Within LDA on r²SCAN+rVV10 geometries, a shorted capacitor of wurtzite Al0.67Sc0.33N (0001) between Mo(110) electrodes (8 cation planes thick, ordered alloy with zigzag chains of the rarer cation, bcc Mo strained to fit the film, abrupt single-domain model) (remark: not checked against measurements) is found to have a through-thickness electric field in the film (positive along P, negative against it) of 1.8 MV/cm.

Within r2SCAN, an ordered alloy with antimony at a site fraction x = 1/8 on the arsenic sublattice of GaAs [F-43m, no. 216] (charge-neutral Ga8As7Sb cell with F-43m symmetry, sheared on the (111) plane in the [11-2] direction, remaining stresses relaxed to zero) is found to have an ε⊥ (normal to the slip plane) at shear strain γ = 42% of -1.3 % and an ε⊥ (normal to the slip plane) at shear strain γ = 45.5% of -1.1 %.

the gas-phase reaction Cu(acac)2 + H2 → CuH(acac) + Hacac (acac: acetylacetonato) was studied in transition-state theory on ωB97M-V//PBE0-D3(BJ) (remark: not checked against measurements; the saddle lies below the separated products; oxidative addition wasn't searched), where its base-10 logarithm of the per-molecule reaction rate in s⁻¹ at 200 °C and p(co-reactant) = 100 Pa equals -10.0, its base-10 logarithm of the per-molecule reaction rate in s⁻¹ at 300 °C and p(co-reactant) = 100 Pa equals -7.4 and its base-10 logarithm of the per-molecule reaction rate in s⁻¹ at 400 °C and p(co-reactant) = 100 Pa equals -5.6.

Within r²SCAN+rVV10, the reaction Hf-O + HBr → Hf-Br + H-O of one molecule with one Hf-O bond in HfO2 (amorphous) (at one 2.12 Å bond picked as typical, with the attacked Hf bonded to 6 O, and the leaving O to 4 Hf at angles of 89°, 102° and 137° to the bond, in the product) (remark: a learned potential made the glass; other bonds change too; the molecule falls apart with no barrier) is found to have a q_Bader(attacked Hf) of 2.54 e, a Bader charge on the leaving O atom of -1.34 e, a q_Bader(Br of the molecule) of -0.57 e and an AIM charge on the hydrogen atom being transferred of 0.62 e.

Within HSE06 on r²SCAN geometries, the O atom (of those within 4 Å) whose 1s level changes most at an O vacancy holding one H (charge -1; with two electrons trapped on metals) in low-density non-crystalline InGaZnO4 (mass density 5.24 g/cm³) (remark: such values missed their lab check; a learned potential made the glass; some sites may ionize in a larger cell; some sites include a lasting rearrangement of the glass; most sites are probably less stable than at charge +1) is found to have a mean magnitude of the ¹⁷O quadrupolar coupling constant C_Q over 24 sites of 3.93 MHz, a smallest absolute ¹⁷O quadrupole coupling constant C_Q among 24 sites of 1.60 MHz, an unsigned ¹⁷O QCC (C_Q), max. over 24 sites of 5.82 MHz, a ¹⁷O NQCC (C_Q) magnitude scatter (1σ, N = 24 sites) of 1.24 MHz, an average magnitude of C_Q = e²qQ/h for ¹⁷O over the 3 sites with a bonding environment of 2 Ga and 1 Zn of 4.65 MHz and an average magnitude of C_Q = e²qQ/h for ¹⁷O over the 3 sites with a bonding environment of 2 In and 1 Ga of 5.00 MHz.

the process CH3CF2CH3(g) + e⁻ → CH3CF2CH2(g) + H⁺(g) + 2e⁻ (parent molecule: 2,2-difluoropropane) was studied in B2GP-PLYP-D3(BJ)//ωB97X-D3(BJ) (remark: this method's mean absolute error is over its lab check's limit), where its reaction threshold energy from thermochemistry at 0 K equals 17.93 eV.

Cl-doped amorphous In-Ga-O (one Cl_O, In:Ga = 3:1) (O site, originally CN = 4 with r(O–In) = 2.15, 2.16, 2.17, 2.21 Å) was studied in DD-PBE0 (remark: a learned potential made the glass; not checked against measurements; one site in one model), where its O-vacancy filling reaction energy vs. ½Cl2 (q_empty = 0, q_filled = +1, EF at CBM, favorable below zero) equals -1.12 eV and its O-vacancy filling reaction energy vs. ½Cl2 (q_empty = +2, q_filled = +1, EF at CBM, favorable below zero) equals -1.72 eV.

Within harmonic transition-state theory on optB88-vdW//rev-vdW-DF2, RuSi(110) (CsCl type, Ru/Si-terminated): cyclo[CH2CH2CH2CH2CH2]* → cyclo[CH2CH2CH2CH2CH]* + H* (remark: the same calculation in rev-vdW-DF2 missed its lab check on barriers) is found to have a log10(kf/s⁻¹) at 200 °C of 1.3, a log10(kf/s⁻¹) at 300 °C of 3.3, a log10(kf/s⁻¹) at 400 °C of 4.7, a log10 of the reverse rate constant in s⁻¹ at 300 °C, per site at unit coverages of 7.6 and a reactive sticking coefficient at 300 °C (log10) of -7.7.

a freestanding anatase (I41/amd) TiO2 (112) slab with 6 cation layers (H2O uptake: 3 per 29 Å² per face) was studied in r²SCAN+rVV10 (remark: not checked against measurements), where its mean cation–O bond length for 2-coordinate O at the surface equals 1.89 Å, its average Bader charge of 2-fold coordinated surface O equals -1.16 e, its mean cation–O bond length for 3-coordinate O at the surface equals 1.95 Å, its average Bader charge of 3-fold coordinated surface O equals -1.16 e, its mean Bader charge on H2O at the surface with no bonds to cations equals 0.02 e and its mean cation–H2O bond distance for 1-fold coordinated H2O at the surface equals 2.17 Å.

Within rev-vdW-DF2, NO/Mo(111) is found to have a ΔZPVE on adsorption of 0.04 eV, a total net Bader charge summed over the adsorbate atoms of -1.40 e, a Δφ on adsorption at 1.2 nm² per adsorbate of 0.19 eV and a highest adsorbate normal-mode frequency (harmonic approximation) of 798 cm⁻¹.

Ti(OiPr)4 adsorbed on bare β-Ga2O3(010) (coverage 0.49 per nm², intact) was studied in r²SCAN+rVV10 (remark: not checked against measurements; the surface is metastable, as it has a lower form), where its E_ads (negative for stable adsorption) equals -4.93 eV.

Within HSE06, a technetium atom occupying a gallium lattice site in zincblende GaP (net magnetization 0 μB (q = 0), 1 μB (q = -1)) (remark: such energies were too low in their lab check) is found to have a vertical luminescence energy for conduction-band electron capture, initial defect charge 0 of 0.37 eV, a vertical photoionization energy for electron emission from charge state -1 of 0.73 eV, a vertical emission energy for radiative hole capture at charge state -1 of 1.53 eV and a vertical hole photoionization energy of the defect in charge state 0 of 1.89 eV.

Within r²SCAN+rVV10, wurtzite GaN with Zn on 16.7% of the cation sites and Hf on 16.7% of the cation sites ((0001) film at +2% biaxial strain, one quasi-random Ga32Zn8Hf8N48 cell) is found to have a mean Z* of Ga normal to the c axis of 2.74 e, an average Born effective charge of Ga, ∥ c of 2.84 e, a mean Z* of Zn normal to the c axis of 1.96 e, an average Born effective charge of Zn, ∥ c of 2.05 e, a mean Z* of Hf normal to the c axis of 3.55 e and an average Born effective charge of Hf, ∥ c of 4.29 e.

Al–I bond cleavage in Al(N(CH3)2)3I* to give Al(N(CH3)2)3* and I* on the Al-terminated (110) surface of Al3Ta was studied in rev-vdW-DF2 (remark: this method puts whole depositions too far uphill), where its reaction energy with each species adsorbed separately equals -0.59 eV.

Within r²SCAN-D4/SMD//B3LYP-D4, neutral Ge–Si bond hydrolysis in Ge(GeH3)2(OH)–SiH3 (SiGe cluster model) in water (alternative direct route with no adduct rather than the lowest route found, in neat water with 3 additional explicit waters) (remark: this method missed its lab check; rough, as a constrained structure stands in for a saddle; ωB97M-V's barriers for Ge and SiGe are far above those from measured etch rates) is found to have a ΔG‡ at 25 °C (maximum rise in G from the reactants or any prior minimum) of 158.4 kJ mol⁻¹.

Within HSE06 on r²SCAN geometries, an In atom (bonded to 6 O at 2.06 to 2.43 Å) (the lower in coupling of 2 such) in amorphous In-Ga-Zn oxide (In:Ga:Zn = 4:1:1) (defect-free, quenched sample 3) (remark: such values missed their lab check, which had only other elements; a learned potential made the glass) is found to have a ¹¹⁵In C_Q of -267 MHz.